Calculated properties

monoclinic AsS2 (space group #4), point defect Ru_S (site 8 of 8), 1 out of 16 by r2SCAN+rVV10 → mean separation between the doped site and its nearest neighbour (NN) 2.227 Å, relative change in mean atomic volume -5.009 %
monoclinic In4SiS4 (space group #9), point defect Sb_S (site 3 of 4), 1 out of 16 by DFT (PBEsol) → mean separation between the doped site and its nearest neighbour (NN) 2.581 Å, relative change in mean atomic volume 2.439 %
trigonal RbScHgF6 (space group #149), point defect O_F, 5.56% O-doped by hybrid DFT (HSE06) (remark: doubtful: the result may have an error that comes from the set-up or the analysis) → mean separation between the doped site and its nearest neighbour (NN) 2.095 Å
Y2C3N6 (space group C2/m), Cl substituting for N (site 3 of 3), 8.33% Cl by hybrid DFT (HSE06) → mean separation between the doped site and its nearest neighbour (NN) 2.817 Å, relative change in mean atomic volume 20.31 %
tetragonal Cs2VF4 (space group #139), point defect S_F (next to 1 V), 1 out of 20 by DFT (r2SCAN) (remark: not the ground state; doubtful: the run may have ended in a false, metastable or unconverged electronic or spin state) → mean separation between the doped site and its nearest neighbour (NN) 2.343 Å
monoclinic CsLi2H3O3 (space group #11), point defect P_O (site 2 of 3), 8.33% P-doped by hybrid DFT (HSE06) → mean separation between the doped site and its nearest neighbour (NN) 1.421 Å, relative change in mean atomic volume 17.25 %
KIBr2 (space group R-3m), Te substituting for Br, 1 in 14 by DFT (r2SCAN) → mean separation between the doped site and its nearest neighbour (NN) 2.672 Å, relative change in mean atomic volume -11.64 %
trigonal GaB3N3P (space group #156), point defect S_N (next to 1 B), 16.7% S-doped by DFT (r2SCAN) → mean separation between the doped site and its nearest neighbour (NN) 1.808 Å, relative change in mean atomic volume 11.15 %
tetragonal ordered Rb0.5Li0.5Br (space group #129), point defect Te_Br (6-fold site), 1 out of 16 by DFT (r2SCAN) (remark: doubtful: the cell's symmetry or starting geometry may have kept it from a lower structure) → mean separation between the doped site and its nearest neighbour (NN) 2.732 Å
cubic silver tetracyanoborate (space group #215), point defect Cl_C, 6.25% Cl-doped by hybrid DFT (HSE06) → mean separation between the doped site and its nearest neighbour (NN) 1.589 Å, relative change in mean atomic volume 3.155 %
tetragonal Zr6Sn2O (space group #128), point defect Hf_Zr (13-fold site), 1 out of 24 by DFT (r2SCAN) (remark: doubtful: two programs disagree under PBEsol) → mean separation between the doped site and its nearest neighbour (NN) 2.356 Å
cubic Rb2AgCoCl6 (space group #225), point defect S_Cl, 1 out of 24 by DFT (r2SCAN) → mean separation between the doped site and its nearest neighbour (NN) 2.035 Å